First-principles data

## LiBaAs in P6̄m2, no. 187, hole trapped by its own lattice distortion
r2SCAN+rVV10 results
remark: no self-trapped carrier was found
EST: 0.00 eV

## ScFe₆Ga₆ in Immm, no. 71, neutral Fe monovacancy, Wyckoff site 8k, x = 0.25, y = 0.25, z = 0.25, iron-rich growth
DFT-r2SCAN results
E_f (unrelaxed): 1.95 eV
change in total magnetic moment: -1.9 Bohr magnetons

## MoₓW₁₋ₓS₂ (x = 0.256) in R3m, no. 160, random substitutional alloy
DFT-HSE06 results
computed band gap: 1.6 eV

## K₃BS₃ in P2₁/c, no. 14, (100) facet, K-terminated, with S beneath, from the bulk band edges
r2SCAN+rVV10 results
ionization energy: 3.9 eV

## kappa-gallium oxide in Pna2₁, no. 33, neutral Ga monovacancy, 4a site (0.18, 0.03, 0), Ga-rich conditions
DFT-r2SCAN results
E_f (unrelaxed): 11.02 eV
change in total magnetic moment: 1 Bohr magnetons

## BaAg₂PdF₆ in C2/m, no. 12, O on the F site, 8j site at (0.08, 0.26, 0.37)
r2SCAN with HSE06 band edges results
number of unpaired electrons (q = +1): 2
number of unpaired electrons (q = 0): 1
number of unpaired electrons (q = -1): 0.00

## Ni3AuSi6 in R-3m, (10-11) surface, ending in Ni over Si, Si, Ni and Si
DFT-r2SCAN results
electron work function: 4.5 eV

## MgRu₂O₈ in P1, no. 1, (112) facet, terminated by a half-occupied layer of O, with Mg beneath, from the bulk band edges
r2SCAN+rVV10 results
ionization energy: 5.9 eV

## tantalum phosphide in I4₁md, no. 109, (001) facet, Ta-terminated, with P beneath
DFT-r2SCAN results
electron work function: 4.4 eV

## CsCdAsSe₃ in P2₁/c, no. 14, H interstitial
r2SCAN+rVV10 with HSE06 band edges results
remark: further charges may be stable
transition level (1-/1+) above Ev: 1.52 eV
transition level (1-/1+) below Ec: 1.31 eV

## La₄IrO₇ in C2/m, no. 12, (010) facet, La₄IrO₇-terminated, with La₄IrO₇ beneath
DFT-r2SCAN results
La surface-atom displacement along the outward normal, referenced to the slab center: -0.06 Å
Ir surface-atom displacement along the outward normal, referenced to the slab center: 0.12 Å

## CrGeSe3 in R-3
r2SCAN+rVV10 results
local magnetic moment on Cr: 2.97 Bohr magnetons
local magnetic moment on Se: -0.07 Bohr magnetons

## Ba₂ZnS₃ in Pnma, no. 62, (001) facet, Ba-terminated, with S beneath, from the bulk band edges
DFT-HSE06 results
ionization energy: 4.6 eV

## baddeleyite-type hafnium oxide, complex of C on the O site and Sr on the Hf site
DFT-r2SCAN results
remark: the host may rearrange around C_O–Sr_Hf(+1)
complex binding energy for (C_O-Sr_Hf)¹⁺ formed from C_O³⁺ + Sr_Hf²⁻ (positive means attraction): 2.01 eV

## Fe11O12 in P-1
r2SCAN+U results
magnetic moment: 0.0 μB per atom

## LaPdAs in P63/mmc, As migration by the interstitial mechanism, path: the easiest
r2SCAN on a learned potential's paths results
diffusion energy barrier: 0.48 eV